{"formula": "tetragonal hafnium dioxide", "case": "Li_Hf center", "xc": "r2SCAN with HSE06 band edges", "remark": "not converged with the cell's size; the host's gap may be too narrow; the carriers probably lie mostly on the host's atoms", "charge-state transition level (2+/1+) referenced to the VBM [eV]": 0.76, "charge-state transition level (2+/1+) under the CBM [eV]": 5.61, "charge-state transition level (1+/1−) referenced to the VBM [eV]": 1.49, "charge-state transition level (1+/1−) under the CBM [eV]": 4.88, "charge-state transition level (1−/3−) referenced to the VBM [eV]": 1.57, "charge-state transition level (1−/3−) under the CBM [eV]": 4.79}
{"formula": "polar o-Hf₀.₅Zr₀.₅O₂ co-doped with cation-site Y (6.25%) and anion-site H (3.12%)", "case": "stress-free, one quasi-random Hf15Zr15Y2O62H2 cell", "xc": "DFT-r2SCAN", "remark": "not checked against measurements", "unit-cell parameter a [Å]": 5.274, "b [Å]": 5.064, "cell parameter c [Å]": 5.098}
{"formula": "cubic cobalt metal", "sg": "Fm3̄m", "case": "C-N interstitial pair, 108-site supercell, 3.70 Å apart, sharing 1 host neighbour, C beside 6 Co, N beside 6 Co", "xc": "DFT-r2SCAN", "relaxation volume change ΔV_rel on pairing [Å³]": 0.6, "maximum displacement d_max of the host atoms [Å]": 0.17, "Bader charge on C [e]": -0.97, "closest C-Co contact [Å]": 1.82, "Bader charge on N [e]": -1.22, "closest N-Co contact [Å]": 1.84}
{"formula": "quartz (silicon(IV) oxide)", "sg": "P3₂21", "case": "Zr_Si-As_Si, in its lowest form at each charge", "xc": "DD-r2SCAN", "remark": "not checked against measurements", "relaxation volume in charge state +1 with the Fermi level at the valence band maximum [Å³]": 17.0, "defect relaxation volume in charge state +1 at E_F = E_CBM [Å³]": 37.7, "rate of change of the formation energy with equibiaxial tensile strain in (001), charge +1, Fermi level at the top of the valence band [meV/%]": -63, "rate of change of the formation energy with uniaxial-stress tensile strain along [100], q = +1, Fermi energy at the valence band edge, lowest value over orientations [meV/%]": -65, "maximum strain derivative of the defect formation energy over orientations, uniaxial tension along [100], charge state +1, Fermi level at the VBM [meV/%]": 46}
{"formula": "W(001)/Hf₀.₅Zr₀.₅O₂ (orthorhombic)/W(001) + 6.0 O/nm²", "case": "W atom (bonded to 1 H at 1.87 Å, 2 O at 2.03 to 2.08 Å and 6 W at 2.72 to 3.27 Å; bonded to the added H; in the electrode's outer plane that the polarization points away from) at interstitial H (0.9 Å outside the electrode's outer plane that the polarization points away from) in a stack", "xc": "r2SCAN ΔSCF", "remark": "atoms' shifts narrowly missed their lab check; one small model of the interface; the stack has a lower, rebuilt form", "W 4f chemical shift relative to the same atom in the absence of the defect [eV]": 0.16}
{"formula": "alpha-aluminium oxide", "case": "Zn_Al-C_O, charge 0, spin 1/2, about C1 symmetry, nucleus: Al with 5 O at 1.85 to 1.99 Å and 1 C at 2.04 Å, 2.04 Å from the atom with the most spin", "xc": "DFT-HSE06", "remark": "this charge is never the stable one; the isotropic part lacks core polarization", "²⁷Al isotropic hyperfine coupling constant [MHz]": 48.4, "axial part b of the aluminum-27 hyperfine interaction (A∥ = A_iso + 2b) [MHz]": 7.12}
{"formula": "Ir substituting for one Pd atom at a depth of 1.9 Å in Pd(100)", "xc": "rev-vdW-DF2", "remark": "this method missed its lab check on pure metals", "substitution energy of Ir for Pd relative to bulk Ir and bulk Pd [eV]": 0.35, "E_segr from a like site at 3.9 Å depth to this site (negative if exothermic) [eV]": 0.04}
{"formula": "non-crystalline In–Ga–Zn oxide with [In]:[Ga]:[Zn] = 2:1:3", "case": "H atom (of a hydroxyl; nearest O at 0.980 and 2.34 Å; its O has Zn at 2.00 Å (which has 4 O), In at 2.14 Å (5 O), In at 2.15 Å (5 O); H at 1.58 Å) at an O vacancy with two H 3.6 and 3.9 Å away (charge +2; as one H on metal and a hydroxyl; the missing O was bonded to 1 In and 3 Zn; the metals nearest to the vacant site are Zn at 1.7 Å, Zn at 2.2 Å, Zn at 2.2 Å, In at 2.5 Å and Zn at 3.0 Å)", "xc": "HSE06 on r2SCAN geometries", "remark": "such values missed their lab check, which had only other elements; a learned potential made the glass", "²H quadrupole coupling constant C_Q [MHz]": 0.252, "electric field gradient asymmetry parameter": 0.04}
{"formula": "O vacancy with 2 N in place of 2 O beside it near the interface of orthorhombic Hf0.5Zr0.5O2(100) on amorphous SiO2", "case": "0.3 Å into the orthorhombic Hf0.5Zr0.5O2 from interface 1", "xc": "DFT-HSE06", "remark": "one site in one model; the defect moves or rebonds away from this site; this method missed its lab check", "a_iso (14N, atom with the most spin, q = +1) [MHz]": 28.4}
{"formula": "tetragonal niobium monophosphide", "sg": "I4₁md", "case": "unsupported (112) film with a thickness of 1.09 nm, made, 10 atomic layers, unlike faces with the top one Nb-terminated, with 3.4 F atoms/nm² adsorbed in an ordered layer on the top face", "xc": "DFT-r2SCAN", "remark": "this method missed its lab check on elements' work functions; magnetic here, unlike the bulk, perhaps spuriously", "(Φ_top + Φ_bottom)/2 [eV]": 4.46}
{"formula": "monoclinic ZrO2", "sg": "P21/c", "case": "Ga on Zr's site next to a vacancy of O, charge +2, spin 1/2, on the O site with 3 Zr at a mean 2.09 Å, about C1 symmetry", "xc": "DD-PBE0 on HSE06 geometries", "combined contribution of all gallium atoms to the net spin magnetisation [electrons]": -0.01, "combined contribution of all oxygen atoms to the net spin magnetisation [electrons]": 1.03, "combined contribution of all zirconium atoms to the net spin magnetisation [electrons]": -0.02}
{"formula": "initially bare Rh(111), after adsorbing 1.3 Br per nm²", "case": "0.75 nm² cell", "xc": "rev-vdW-DF2//r2SCAN+rVV10", "remark": "its electronic state is in doubt; r2SCAN+rVV10 missed its lab check on level shifts; r2SCAN+rVV10's magnetism here may be an artefact", "vacuum level relative to the Fermi level [eV]": 5.21, "Δφ vs. the unmodified surface [eV]": -0.24}
{"formula": "Si(100)-(2×1), with one Cl on each dimer atom", "case": "etch step (*O)2(*SiCl)SiCl → the surface without it + SiCl2(g) (SiCl2 leaving, with its neighbour's Cl; O inserted in two of its back bonds), 1.18 nm² cell", "xc": "r2SCAN+rVV10", "remark": "for the first to leave a perfect terrace; other bonds change too", "ΔZPE of reaction to the separated products [eV]": -0.12}
{"formula": "cubic boron nitride", "sg": "F4̄3m", "case": "O_N-C_B, in its lowest form at each charge", "xc": "DFT-HSE06", "remark": "not checked against measurements", "formation energy relative to the unstrained crystal at -1.5% hydrostatic volume strain, defect charge 0 [meV]": 56, "formation energy relative to the unstrained crystal at +1.5% hydrostatic volume strain, defect charge 0 [meV]": -57, "formation energy relative to the unstrained crystal at -2% biaxial strain in the (001) plane, most stable orientation, defect charge 0 [meV]": 91, "formation energy relative to the unstrained crystal at +2% biaxial strain in the (001) plane, most stable orientation, defect charge 0 [meV]": -142, "strain-induced shift in formation energy for the lowest-energy defect orientation, uniaxial stress along [110], -1% strain, q = 0 [meV]": -64, "strain-induced shift in formation energy for the lowest-energy defect orientation, uniaxial stress along [110], +1% strain, q = 0 [meV]": -130}
{"formula": "bare Ge(100), with buckled dimers (p(2×2))", "case": "C atom (bonded to H, 2 C and Ru; C-C 1.42 to 1.44 Å, C-Ru 2.20 Å; one of 4 alike) of intact adsorbed Ru(EtCp)2, coverage 0.78 per nm²", "xc": "PBEsol ΔSCF on r2SCAN+rVV10 geometries", "remark": "not checked against measurements; partly dissociated, with a bond stretched by over 18%", "core-level C 1s binding-energy shift (relative to C bonded to H, 2 C and Ru in gaseous Ru(EtCp)2, a mean over 4 such atoms) [eV]": -0.06}
{"formula": "gaseous Li(OH)", "case": "name: hydroxolithium", "xc": "G0W0@ωB97X-D3(BJ)//ωB97X-D3(BJ)", "remark": "not checked against measurements", "BE of occupied level 2 (levels counted from the highest, degeneracies grouped) [eV]": 14.0, "BE of occupied level 3 (levels counted from the highest, degeneracies grouped) [eV]": 27.4}
{"formula": "the reaction (CH3)2NNH2* → CH3N(CH2)NH2* + H* on Mo(110) precovered with 2.3 (Cp) per nm²", "case": "1.75 nm² cell", "xc": "harmonic transition-state theory on rev-vdW-DF2", "remark": "this method missed its lab check on clean surfaces' barriers; any barrier to entering the layer is left out; may be too fast, as any rise to the separated fragments isn't counted", "common logarithm of the reaction probability per surface collision from the gas phase at 300 °C, layer blocking not included": 0.0}
{"formula": "reaction TiCpCl3* → TiCpCl2* + Cl* on Si-terminated C54-TiSi2(111) precovered with 7.3 CH3 per nm²", "case": "1.36 nm² cell", "xc": "rev-vdW-DF2", "remark": "this method missed its lab check on clean surfaces' barriers; the surface itself rearranges; the layer rearranges into a lower form than its reference; the barrier may be too high, as the path starts above the reactants' lowest state; counts from the reactant's rearranged layer; the top may be too high, as its layer is in a higher form than the reactant's; may include a further rebuilding of the surface", "activation energy from the adsorbed reactant [eV]": 1.17}
{"formula": "amorphous indium-zinc oxide (5:1 In:Zn)", "case": "O atom (of a hydroxyl; neighbours In at 2.13 Å (which has 6 O), In at 2.29 Å (5 O), In at 2.36 Å (6 O); H at 0.968 Å; 0.97 Å from the defect) at interstitial H (charge +1; as a hydroxyl; nearest metals In at 2.5 Å, In at 2.6 Å, In at 2.7 Å, In at 2.8 Å and In at 3.2 Å)", "xc": "r2SCAN with a full core hole", "remark": "such values missed their lab check; a learned potential made the glass", "O K-edge XAS onset shift vs. the same atom in the defect-free structure [eV]": 1.66, "O K-edge absorption centroid shift relative to the same atom without the defect [eV]": 0.84}
{"formula": "initially bare Au(111), after adsorbing 6.9 F per nm²", "case": "removal of one surface atom as AuF(g), 0.87 nm² cell", "xc": "RPBE//r2SCAN+rVV10", "remark": "not checked against measurements; a rebuilt layer, which a real surface needn't reach; an upper bound", "E_removal (easiest site found, any ligands from the surface) [eV]": 2.07}
{"formula": "H₃O⁺-mediated acid hydrolysis of Si(OH)₃-H at the silicon–hydrogen bond in aqueous media", "case": "3 further explicit waters, etchant at 1 mol/L, associative path", "xc": "PBE0-D3(BJ)/SMD//B3LYP-D4", "remark": "this method missed its lab check; the change with temperature is unreliable; probably too high, as the hydronium must stay beside the bond", "log10 of the per-bond transition state theory rate in s⁻¹ at 80 °C in 1 M etchant": -5.5, "log10 of the per-bond transition state theory rate in s⁻¹ at 160 °C in 1 M etchant": -3.9}
{"formula": "gas-phase dissociative ionization e⁻ + ScCl2(NEt2) → ScCl2 + NEt2⁺ (rearranged) + 2 e⁻", "xc": "r2SCAN-D4//ωB97X-D3(BJ)", "remark": "not checked against measurements", "0 K thermochemical limit for the reaction [eV]": 9.06}
{"formula": "V_O–N complex near the o-HfO₂(100)/a-SiO₂ interface", "case": "0.7 Å into the orthorhombic HfO2 from interface 1", "xc": "DFT-r2SCAN", "remark": "one site in one model; the defect moves or rebonds away from this site; includes a wider rearrangement of the stack; the same calculation in HSE06 missed its lab check", "E_t − E_V (+3/+2, o-HfO₂) [eV]": 1.38}
{"formula": "amorphous indium-gallium oxide (2:1 In:Ga)", "case": "H atom (neighbours In at 1.93 Å (which has 5 O), In at 1.94 Å (4 O); nearest O at 2.42 and 2.58 Å) at interstitial H (charge -1; as H on metal; nearest metals In at 1.9 Å, In at 1.9 Å, Ga at 2.3 Å, In at 3.2 Å and Ga at 3.3 Å)", "xc": "HSE06 on r2SCAN geometries", "remark": "such values missed their lab check, which had only other elements; a learned potential made the glass; usually not the lowest form at this charge", "²H quadrupole coupling constant C_Q [MHz]": 0.058, "electric field gradient asymmetry parameter": 0.30}